DFT results

Rb2Pu3O8(SeO3)2 in P-1 by r²SCAN+U => energy above hull (E_hull) 42 meV/atom, density 5.66 g/cm³